{"formula": "CH3CH2OH/GaP(110) (bare surface)", "case": "associative (non-dissociative) adsorption at 0.80 nm⁻²", "xc": "r2SCAN+rVV10", "Bader net charge on the adsorbed molecule or its fragments [e]": 0.02, "vacuum energy level shift on adsorption [eV]": -0.65}
{"formula": "wurtzite AlN", "sg": "P63mc", "case": "B on Al's site next to S on N's site, charge 0, spin 1/2, about Cs symmetry, nucleus: Al with 4 N at 1.90 to 1.97 Å, 3.24 Å from the atom with the most spin", "xc": "PBEsol on HSE06 geometries", "remark": "this charge is never the stable one; the isotropic part lacks core polarization", "²⁷Al isotropic hyperfine coupling constant [MHz]": 108, "axial part b of the aluminum-27 hyperfine interaction (A∥ = A_iso + 2b) [MHz]": 2.94}